DFT results

As3 In1 Rh4 Sr2 [No. 115]; optB86b-vdW; mean density of states in a window of roughly ±0.4 eV centred on EF: 0.614 states/eV per atom
Hf1 Se4 Te1 [No. 12], Vac_{Te}[0] center, 36 atoms/cell; r²SCAN+D3(BJ) (remark: doubtful: the cell, or its vacuum, may be too small for this result); mean outward relaxation of the nearest neighbours around the defect: 0.066 Å; maximum host-atom displacement Δr_max: 1.025 Å
ilmenite-type ZnSnO3, (10-11)-oriented surface, film 8.7 angstroms in thickness; PBEsol; γ_surf: 1.71 J/m²
Ag4 Cd1 Ge2 S7 [No. 9]; HSE06; computed largest eigenvalue gap in the neighborhood of the Fermi level: 1.862 eV; computed E_gap (HOMO-LUMO): 1.862 eV